| compound | space group | case | theory | remark | result | observed |
|---|---|---|---|---|---|---|
| Cu2Au | I4/mmm, tetragonal | ε_[110] = +0.5%, uniaxial | WC | - | density of states within about 0.2 eV of the Fermi level 0.301 states/eV per atom; mean Fermi velocity 10.27 10⁵ m/s | - |
| In2NSb | P3m1, trigonal | - | r2SCAN meta-GGA | - | density of states within about 0.2 eV of the Fermi level 0.353 states/eV per atom; mean Fermi velocity 4.634 10⁵ m/s | - |
| Zn2AsI | R-3m, rhombohedral | - | MS2 | - | density of states within about 0.2 eV of the Fermi level 0.227 states/eV per atom; mean Fermi velocity 7.001 10⁵ m/s | - |
| Mn3Cu3AsSb2 | P3m1, trigonal | - | GGA-PBEsol | - | density of states within about 0.2 eV of the Fermi level 0.510 states/eV per atom; spin polarisation near the Fermi level -26.35 %; largest spin moment on one atom 3.926 μB | - |
| CuPt4Ta2Ti3 | P4mm, tetragonal | - | RPBE | - | density of states within about 0.2 eV of the Fermi level 0.949 states/eV per atom | - |
| W2Ta2CN3 | Cm, monoclinic | using the Ta2Nb2CN3 cell parameters | GGA-PBEsol | - | density of states within about 0.2 eV of the Fermi level 0.453 states/eV per atom | - |
| rhombohedral Sb | R-3m | +0.75% uniaxial strain along [0001] | GGA-PBEsol | doubtful: the k-mesh, or the interpolation on it, may be too coarse | density of states within about 0.2 eV of the Fermi level 0.092 states/eV per atom | - |
| TaSSe | P63mc, hexagonal | - | TPSS | - | density of states within about 0.2 eV of the Fermi level 0.787 states/eV per atom | - |
| CaTaO3 | Pm-3m | on the lattice of SrTaO3 | r2SCAN meta-GGA | - | density of states within about 0.2 eV of the Fermi level 0.240 states/eV per atom | - |
| TaW5 | Cmmm | - | GGA-PBE | - | density of states within about 0.2 eV of the Fermi level 0.387 states/eV per atom | - |
| B11 CuTi | - | ε_[110] = +1.5%, uniaxial | revTPSS | - | density of states within about 0.2 eV of the Fermi level 0.613 states/eV per atom; mean Fermi velocity 3.760 10⁵ m/s | - |
| VHf2CN2 | P3m1, trigonal | - | TPSS | - | density of states within about 0.2 eV of the Fermi level 0.391 states/eV per atom | - |
| Cu4Pt | Immm, orthorhombic | +0.8% biaxial strain parallel to (001) | GGA-PBEsol | - | density of states within about 0.2 eV of the Fermi level 0.363 states/eV per atom; energy relative to the unstrained cell 1.277 meV/atom; mean in-plane stress, positive in tension 2.063 GPa | - |
| Fe3Si (triiron silicide) | Pm-3m, cubic | - | GGA-PBE | - | density of states within about 0.2 eV of the Fermi level 0.740 states/eV per atom; mean Fermi velocity 2.379 10⁵ m/s; spin polarisation near the Fermi level -61.56 %; largest spin moment on one atom 2.115 μB | Fe3Si (DO3, Fm-3m): ordered moment = 2.2 μB (for Fe, B site) |
| RuZnP2 | R3m, rhombohedral | (0001)-plane biaxial strain: +2.4%, cell clamped out of plane | GGA-PBE | - | density of states within about 0.2 eV of the Fermi level 0.797 states/eV per atom; mean Fermi velocity 3.393 10⁵ m/s | - |
| NiFe3B4 | Imm2, orthorhombic | +2.4% biaxial strain parallel to (010) | GGA-PBE | - | density of states within about 0.2 eV of the Fermi level 0.515 states/eV per atom; spin polarisation near the Fermi level -53.36 %; largest spin moment on one atom 1.584 μB | - |
| alpha′-InAg3 | Pm-3m, cubic | - | DFT-LDA | - | density of states within about 0.2 eV of the Fermi level 0.288 states/eV per atom; mean Fermi velocity 12.71 10⁵ m/s | - |
| TaTiCSi | R3m, rhombohedral | using the ZrTaCSi cell parameters | revTPSS | - | density of states within about 0.2 eV of the Fermi level 0.718 states/eV per atom; mean Fermi velocity 3.730 10⁵ m/s | - |
| TaSTe | P-6m2 | - | r2SCAN meta-GGA | - | density of states within about 0.2 eV of the Fermi level 1.122 states/eV per atom | - |
| Mg3Pd2 | P-3m1, trigonal | - | GGA-PBE | - | density of states within about 0.2 eV of the Fermi level 0.377 states/eV per atom | - |
| SiSn | Pm-3m, cubic | - | GGA-PBE | - | density of states within about 0.2 eV of the Fermi level 0.559 states/eV per atom; mean Fermi velocity 13.53 10⁵ m/s; energy relative to the C222 structure 163.2 meV/atom | - |
| Na (elemental sodium) | Im-3m, cubic | - | DFT-LDA | - | density of states within about 0.2 eV of the Fermi level 0.460 states/eV per atom; mean Fermi velocity 10.64 10⁵ m/s | - |
| HfSi3C2Ge2 | P3m1 | - | GGA-PBE | - | density of states within about 0.2 eV of the Fermi level 0.324 states/eV per atom | - |
| Mo2VSc | P2/m, monoclinic | +3% biaxial strain parallel to (010) | GGA-PBEsol | - | density of states within about 0.2 eV of the Fermi level 0.999 states/eV per atom; mean Fermi velocity 3.746 10⁵ m/s; energy relative to the unstrained cell 16.36 meV/atom; mean in-plane stress, positive in tension 4.973 GPa | - |